Simulation summary

Compound & Space group & Method & Remark & Result \\
\hline
Nb-Mo compound Nb4Mo & I4/m & DFT-r2SCAN & - & elastic constant C11 245 GPa; elastic constant C12 165 GPa; elastic constant C13 152 GPa; elastic constant C33 285 GPa; elastic constant C44 19.8 GPa; elastic constant C66 58.0 GPa \\
FrTlF2 & C2/m & DFT-r2SCAN & - & me*[010] 0.51 m₀; electron effective mass me* along the a direction 0.63 m₀; effective electron mass along c* 0.89 m₀ \\
strontium aluminum carbide (SrAl2C2) & P-3m1 & r2SCAN shifted to the HSE06 gap & - & ordinary refractive index at 589 nm 3.39; nc(589 nm) 3.77 \\
C16H19BrN2O2 & P2_1 & r2SCAN+rVV10 & - & mean atomic volume 8.9 Å³/atom \\
SnSc4SiC2 & P-6m2 & DFT-r2SCAN & - & shear modulus 74.3 GPa; Young's modulus of elasticity 180 GPa; Poisson's ratio 0.21; theoretical density 4.20 g cm⁻³; incompressibility K 105 GPa; A^U 0.07 \\
Hf-Zr-Al compound Hf3ZrAl8 & P3m1 & DFT-r2SCAN & metallic, and in good metals electrons carry most of the heat & bulk/shear modulus ratio 1.26; longitudinal sound velocity 6.21 km/s; transverse sound velocity 3.86 km/s; mean sound velocity vm 4.25 km/s; Debye temp. 490 K; minimal lattice thermal conductivity (k_min) 1.2 W/m-K \\
Pd-Pt-Ga compound PdPt3Ga & Cmcm & DFT-r2SCAN & - & C_abs/V of a small sphere in water (400–700 nm) 14 μm²/μm³; C_abs/V of a small sphere in water (700–1350 nm) 3.5 μm²/μm³ \\
sodium calcium cadmium fluoride (Na2CaCdF6) & P2_1/c & DFT-r2SCAN & - & r2SCAN gap without SOC 5.59 eV \\
potassium praseodymium yttrium sulfide (K3Pr2YS6) & C2/m & r2SCAN+rVV10 & - & average Bader charge of K 0.81 e; average Bader charge of Pr 1.97 e; average Bader charge of Y 2.04 e; average Bader charge of S -1.40 e \\
ErMo(CN)8·4H2O & P4/nmm & r2SCAN+rVV10 & - & nearest-neighbour bond length d(O–H) 0.98 angstrom; nearest-neighbour bond length d(C–N) 1.16 angstrom; nearest-neighbour bond length d(Mo–C) 2.14 angstrom; nearest-neighbour bond length d(Er–O) 2.33 angstrom \\
Ni2InAl & P63/mmc & DFT-r2SCAN & - & unscreened free-electron (Drude) plasma energy 5.96 eV; unscreened plasma energy (minimum over polarisation directions) 5.43 eV; energy of the lowest-lying plasmon 14.51 eV; solar absorptivity of the opaque material 43 %; T_vis of a 10 nm film 34 %; width of the energy range where the principal components of Re ε differ in sign 0.00 eV \\
yttrium rhodium germanide (Y3Rh7Ge4) & C2/m & DFT-r2SCAN & - & number of electrons in occupied 4d states per Y atom 2.0; band center ε_4d − EF of occupied Y states -2.75 eV; number of electrons in occupied 4d states per Rh atom 8.4; band center ε_4d − EF of occupied Rh states -2.56 eV; number of electrons in occupied 4s states per Ge atom 1.3; band center ε_4s − EF of occupied Ge states -9.48 eV \\